Calculated properties

quadruple perovskite Fe4Cu3CaO12 in Im-3 was studied in r2SCAN+U, where its ε″ (interband, 0.5 eV) equals 14, its ε″ (interband, 0.75 eV) equals 8.3, its ε″ (interband, 1 eV) equals 10, its ε″ (interband, 1.25 eV) equals 11, its ε″ (interband, 1.5 eV) equals 8.2 and its ε″ (interband, 2 eV) equals 6.5.

Ag3Ca10Sr in Fm-3m was studied in r2SCAN meta-GGA, where its volume equals 37.6 A^3/atom.

Sc6C2ON2 in C2/m was studied in r2SCAN meta-GGA, where its reflectance at a wavelength of 450 nm equals 29 %, its reflectance at a wavelength of 550 nm equals 34 %, its reflectance at a wavelength of 633 nm equals 35 % and its reflectance at a wavelength of 650 nm equals 35 %.

Within r2SCAN meta-GGA, Zn7Mg4 in C2/m is found to have a spectral width of the indefinite-permittivity range of 0.00 eV and an average interband contribution to Im(ε) in the 800–2500 nm range of 94.

Within r2SCAN meta-GGA, CrAl2S4 in I-4 is found to have a closest Al–S contact distance of 2.26 Å and a closest Cr–S contact distance of 2.42 Å.

Cs2Be2AsP in Cm was studied in r2SCAN+rVV10, where its average electron effective mass equals 0.79 m₀.

Within r2SCAN meta-GGA, Sn4Pd3Ba2Ge in P-4m2 is found to have a DOS at the Fermi level (SOC included) of 0.46 per eV per atom.

Within r2SCAN meta-GGA, GaNi4Sr2Ge3 in P-4m2 is found to have a per-atom electron population of the occupied Ni(3d) states of 8.9, an occupied Ni 3d band centre relative to E_F of -1.86 eV, a per-atom electron population of the occupied Ga(4s) states of 1.4, an occupied Ga 4s band centre relative to E_F of -6.35 eV, a per-atom electron population of the occupied Ga(4p) states of 2.4 and an occupied Ga 4p band centre relative to E_F of -2.97 eV.

Within r2SCAN meta-GGA, GaRhMg4 in I4/mcm is found to have a partial DOS of Rh 4d states at E_F per eV and Rh atom of 0.39, a partial DOS of Ga 4s states at E_F per eV and Ga atom of 0.039 and a partial DOS of Ga 4p states at E_F per eV and Ga atom of 0.53.

Within r2SCAN meta-GGA, CoTiZr in P2_1/m is found to have a partial DOS of Zr 4d states at E_F per eV and Zr atom of 0.83, a partial DOS of Ti 3d states at E_F per eV and Ti atom of 0.91 and a partial DOS of Co 3d states at E_F per eV and Co atom of 0.43.

Within r2SCAN meta-GGA, Bi3Mg2Ba2 in C2/m is found to have a band gap E_g neglecting spin-orbit coupling (r2SCAN) of 0.31 eV.

Within r2SCAN meta-GGA, PtLa2Si2 in C2/m is found to have an average interband contribution to Im(ε) in the 800–2500 nm range of 25.

C13H9ClCu2N4 in P-1 was studied in r2SCAN+rVV10, where its effective mass m_n* for electrons 11° away from [01−1] equals 0.97 m₀, its effective mass m_n* for electrons 7° away from [111] equals 2.5 m₀ and its effective mass m_n* for electrons 26° away from [10−1] equals 4.8 m₀.

PuTl2SbSe4 in P2/m was studied in r2SCAN+rVV10, where its per-atom electron population of the occupied Tl(6s) states equals 1.9, its VBM-referenced center of mass of the occupied Tl 6s partial DOS equals -4.84 eV, its per-atom electron population of the occupied Tl(6p) states equals 1.0, its per-atom electron population of the occupied Pu(6d) states equals 2.0, its per-atom electron population of the occupied Pu(5f) states equals 5.3 and its VBM-referenced center of mass of the occupied Pu 5f partial DOS equals -0.57 eV.

Within r2SCAN+rVV10, Ag2HgGeSe4 in I-42m is found to have an absorption cross section per unit volume of a small sphere in water from 400 to 700 nm of 9.3 μm²/μm³ and an absorption cross section per unit volume of a small sphere in water from 700 to 1350 nm of 3.1 μm²/μm³.

Within r2SCAN meta-GGA, TiSrAsF in P4/nmm is found to have a CIELAB lightness of 63, a color coordinate a* of -1, a CIELAB b* of 2 and a C* (CIELAB color) of 2.

Au2GeSb in Pmmn was studied in r2SCAN meta-GGA, where its Bader partial charge averaged over Au sites equals -0.46 e, its Bader partial charge averaged over Ge sites equals 0.47 e and its Bader partial charge averaged over Sb sites equals 0.45 e.

CrAs in P6_3/mmc was studied in r2SCAN meta-GGA, where its per-atom electron population of the occupied Cr(3d) states equals 4.9, its occupied Cr 3d band centre relative to E_F equals -2.88 eV, its per-atom electron population of the occupied As(4s) states equals 1.6, its occupied As 4s band centre relative to E_F equals -11.76 eV, its per-atom electron population of the occupied As(4p) states equals 3.8 and its occupied As 4p band centre relative to E_F equals -3.83 eV.

AlMgFrF6 in Imma was studied in r2SCAN meta-GGA, where its per-atom electron population of the occupied Al(3p) states equals 0.5, its VBM-referenced center of mass of the occupied Al 3p partial DOS equals -3.46 eV, its per-atom electron population of the occupied F(2p) states equals 5.8 and its VBM-referenced center of mass of the occupied F 2p partial DOS equals -1.70 eV.

Within r2SCAN shifted to the HSE06 gap, AuCuF6 in R-3 is found to have a refractive index perpendicular to the c axis at 589 nm of 1.67 and an index of refraction for c-polarized light (589 nm) of 1.92.

C7H7BrO2 in P2_1 was studied in r2SCAN+rVV10, where its per-atom electron population of the occupied Br(4p) states equals 5.1 and its VBM-referenced center of mass of the occupied Br 4p partial DOS equals -1.42 eV.

Within r2SCAN meta-GGA, CoFeHf2 in Fm-3m is found to have a compression modulus of 157 GPa.

Within r2SCAN+rVV10, HgKSbBr6 in P312 is found to have a Bader partial charge averaged over K sites of 0.85 e, a Bader partial charge averaged over Hg sites of 0.80 e, a Bader partial charge averaged over Sb sites of 1.45 e and a Bader partial charge averaged over Br sites of -0.52 e.

The 121Sb Mössbauer spectrum of Sr2AgSbO6 in P21/c was studied in r2SCAN meta-GGA, where its δ_IS (Sb, rel. to InSb) equals 7.59 mm/s, its quadrupolar coupling constant at the Sb nucleus equals 7.37 mm/s, its principal EFG component V_zz at the Sb site equals -16.8 ×10²¹ V/m² and its EFG asymmetry (Sb) equals 0.10.